First-principles data

When Fe incorporated on the Al sublattice (FeAl) (4-fold site) in theta-Al2O3 (1 of 16 replaced) is calculated with PBEsol, the calculated maximum bandgap in the neighbourhood of the Fermi energy is 1.377 eV and the calculated electronic gap between occupied and empty levels is 1.377 eV. Experiment gives undoped Al2O3 (θ, C2/m) a band gap of 7.4 eV.

We ran WC on AlGa2InO6 (R-3) and found that its calculated maximum bandgap in the neighbourhood of the Fermi energy is 2.654 eV and its calculated electronic gap between occupied and empty levels is 2.654 eV.

When Cd incorporated on the Al sublattice (CdAl) (site 2 of 2) in Al2In4NP5 (Pm) (1 of 4 replaced) is calculated with HSE06, the calculated maximum bandgap in the neighbourhood of the Fermi energy is 0.326 eV and the calculated electronic gap between occupied and empty levels is 0.000 eV.

When Al3GaSc4N8 (Cm) is calculated with RS-DDH, the calculated maximum bandgap in the neighbourhood of the Fermi energy is 4.038 eV and the calculated electronic gap between occupied and empty levels is 4.038 eV.